Calculated properties

InGa2N3 (Imm2), +2% biaxial strain in the (100) plane, other dimensions held
functional: GAM
total energy per atom referenced to zero strain: 10.43 meV atom⁻¹
average in-plane stress (σxx + σyy)/2 (tensile > 0): 6.201 GPa

monoclinic Hf2TiSe6 (C2/m)
functional: HISS
theoretical energy band gap: 1.00 eV

tetragonal Cu4ZrS4 (I-42m)
functional: GGA-PBEsol
theoretical Eg (direct): 1.636 eV

rhombohedral In2Ga5P6Sb (R3m)
functional: r²SCAN
remark: without LO-TO splitting
highest optical phonon frequency at Γ: 379 cm-1